Simulation summary

beta-quartz-type BeF₂, Au dopant on a Be site (AuBe), 1-in-9 replacement
functional: PET-OMat-S (machine-learned potential)
ΔE_sub: 7.91 eV

CoSO (space group #156), sheet, 2 ML
functional: LDA
mean density of states in a window of roughly ±0.2 eV centred on E_F: 1.137 states/eV per atom

Sn₂SeTe (space group #166)
functional: PBEsol
lattice parameter a: 4.325 angstrom
cell parameter along the c axis: 21.09 angstrom

Sn₄S₅Se₃ (space group #160)
functional: PBE
elastic tensor component C44: 19.33 GPa
Hill-averaged Poisson ratio: 0.237
polycrystalline longitudinal sound velocity: 3.730 km/s
transverse sound velocity v_t of the polycrystalline aggregate: 2.190 km/s
Debye temperature (elastic): 244.4 K
orientationally averaged effective hole mass (harmonic average): 0.759 m0

PaSb₂, (100) film, ~9 Å thick, outermost Sb replaced by P
functional: PBEsol
⟨d_NN⟩: 2.808 angstrom
thickness excluding van der Waals radii: 6.296 angstrom
substituent–host nearest-neighbor distance in the film: 2.697 angstrom

GaTlTe₂ (space group #140)
functional: PBE
bulk modulus K: 21 GPa

CsCl-type AlRh, (110)-oriented surface, 4.2 Å thick film
functional: PBE
⟨d_NN⟩: 2.558 angstrom
slab thickness between the outermost nuclei: 2.105 angstrom
shortest interatomic distance d_min: 2.558 angstrom

alpha-PbO2-type SnO₂, (001)-oriented surface, 10.5 Å thick film
functional: PW91
remark: doubtful: it includes the strain energy of another functional's geometry
surface formation energy: 1.38 J m⁻²

lautite (CuAsS), (100)-oriented surface, 16.9 Å thick film
functional: r2SCAN+SOC
computed minimum vertical band gap: 0.329 eV

Sc2AlN3 (space group P-3m1), (10-10) surface, 10.8 Å film
functional: PBEsol
E_vac − E_CBM: 3.07 eV

GaInSeTe (space group #5), (100)-oriented surface, 12.7 Å thick film
functional: PBE
surface formation energy: 0.07 J m⁻²

V₂BiLuO₈ (space group #82)
functional: PBE+U
computed band gap: 2.58 eV

SnMnCa (space group #129)
functional: r2SCAN
remark: not the ground state
mean density of states in a window of roughly ±0.2 eV centred on E_F: 0.590 states/eV per atom
degree of spin polarisation around E_F: -35.83 %
maximum spin magnetic moment on a single atom: 3.950 μB

CdCl2-type CoCl2 (space group R-3m), sheet, 5 layers
functional: LDA
vacuum work function: 6.40 eV

Ca3MgSe4 (space group Pm-3m)
functional: SevenNet-0 (machine-learned potential)
transverse sound velocity v_t of the polycrystalline aggregate: 2.632 km/s
Debye temperature (elastic): 297.8 K

SnGeSb₄Te₈ (space group #2)
functional: PBEsol
mean density of states in a window of roughly ±0.4 eV centred on E_F: 0.453 states/eV per atom

tetragonal Mn₂As, (001)-oriented surface, 19.0 Å thick film
functional: PBEsol
remark: doubtful: it includes the strain energy of another functional's geometry
surface formation energy: 1.37 J m⁻²

W₂SSe₃ (space group #156), As dopant on a Se site (AsSe) (site 3 of 3), 8.33% As-doped
functional: rev-vdW-DF2
remark: doubtful: the moment doesn't fit the electron count, so bands are partly filled on this k-mesh
computed largest eigenvalue gap in the neighborhood of the Fermi level: 0.630 eV
computed highest occupied to lowest unoccupied eigenvalue gap: 0.000 eV

In5AlP4As2 (space group Cm), N substituting for P (site 2 of 3), 1 in 12
functional: HSE06
computed largest eigenvalue gap in the neighborhood of the Fermi level: 1.107 eV
computed highest occupied to lowest unoccupied eigenvalue gap: 1.107 eV

ZnCd₂Se₃ (space group #119), (100)-oriented surface, 6.4 Å thick film
functional: PBE
ionization potential (IP): 5.60 eV

GaIn₂As₃ (space group #44)
functional: PBE
volume per atom: 27.6 Å³/atom

TaHf₂Ge₄Si₂ (space group #21)
functional: PBEsol
calculated density: 10.04 g/cm3
⟨d_NN⟩: 2.656 angstrom
lattice parameter a: 4.957 angstrom
cell parameter along the b axis: 8.597 angstrom
cell parameter along the c axis: 6.864 angstrom
mean nearest-neighbour (NN) distance of tantalum for a coordination number of 10: 2.792 angstrom

Sr2CaAsBr3 (space group P4/mmm)
functional: r2SCAN
orientationally averaged effective hole mass (harmonic average): 0.398 m0
polycrystalline shear modulus in the Voigt-Reuss-Hill approximation: 21.97 GPa
polycrystalline Young's modulus (Hill): 54.23 GPa
E_mix (ref. Ca₃AsBr₃ and Sr₃AsBr₃, both Pm3̄m): 16.66 meV atom⁻¹
Hill-averaged Poisson ratio: 0.234
polycrystalline longitudinal sound velocity: 4.099 km/s

NiPt₃GeSi₃ (space group #6), Ga dopant on a Si site (GaSi) (next to 2 Ge, 1 Ni and 5 Pt), 1-in-12 replacement
functional: PBEsol
lattice parameter a: 5.491 angstrom
cell parameter along the b axis: 3.563 angstrom
cell parameter along the c axis: 5.930 angstrom
average nearest-neighbor distance at the 8-coordinate dopant site: 2.630 angstrom
ΔV/V (per-atom volumes): 0.343 %